First-principles data

rev-vdW-DF2 run on Ti(HCl)(NH2)CpCl adsorbed on N/Ti-terminated TiN(100) (remark: close to its periodic image, so may depend on the cell's size; some starts fell apart, so it may be short-lived) finished: Ti–C bond length in the adsorbate = 2.36 Å, Ti–H bond length in the adsorbate = 1.99 Å, largest Ti-Cl bond length inside the adsorbate = 2.63 Å, Cl–H bond length in the adsorbate = 1.46 Å, Ti–N bond length in the adsorbate = 2.03 Å
r²SCAN-D4//PBE0-D3(BJ) run on the gas-phase reaction tmeda → CH3N(CH3)CHCH2 + HN(CH3)2, tmeda: tetramethylethylenediamine (remark: the same calculation in ωB97M-V missed its lab check on main-group barriers) finished: enthalpy of activation at 298 K for a single step = 249.7 kJ mol⁻¹
LAK on r²SCAN geometries run on amorphous In-Ga-Zn-O (In:Ga:Zn = 2:3:1), In atom (bonded to 6 O; 3.59 Å from the defect) at an O vacancy holding two H (charge +2; as one H on metal and a hydroxyl; the missing O was bonded to 1 In and 2 Ga; nearest metals Ga at 2.0 Å, In at 2.0 Å, Ga at 2.5 Å, Zn at 3.5 Å and Ga at 3.5 Å) (remark: such values missed their lab check, which had only other elements; a learned potential made the glass; the sign means little, as η is near 1) finished: ¹¹⁵In NQCC (C_Q) = -107 MHz
r²SCAN-D4/SMD//B3LYP-D4 run on the aqueous cleavage of the Si-O bond of Si(OH)2-O in the ring Si(OH)2O(Si(OH)2O) (a cluster model of strained SiO2) by water, 3 further explicit waters, in pure water, associative path (remark: this method missed its lab check) finished: complexation free energy at 25 °C (reactant complex minus separated reactants) = -11.0 kJ mol⁻¹, Gibbs free energy change at 25 °C from the separated reactants to transition state 1 (Si-O bond-forming step) = 7.3 kJ mol⁻¹, Gibbs energy change from the separated reactants to the first intermediate (adduct) at 25 °C = -0.7 kJ mol⁻¹, G_rel of intermediate 2 (adduct, 25 °C, reference: reactants at infinite separation) = 1.1 kJ mol⁻¹, relative free energy of the product complex (PC) at 25 °C, with the sum of the isolated reactants set to zero = -89.2 kJ mol⁻¹